Calculated properties

| Compound | System | Theory | Remark | Intensity-weighted centroid of the harmonic frequencies [cm^-1] |
|---|---|---|---|---|
| SiO$_2$(101) (α-cristobalite, 4.9 single silanols/nm²) | band of the bend of CH bonded to two C and Hf (mixed with the C-C stretch of CH bonded to two C and Hf; the highest in wavenumber of 7 such; 2 modes per cell) at the reacting site after the step O-H* + Hf(MeCp)2Me(OMe) → O-Hf(MeCp)Me(OMe)* + MeCpH, cell area 1.6 nm² | r2SCAN+rVV10 | such values missed their lab check in r2SCAN+rVV10; the product may have lower forms | 1426 |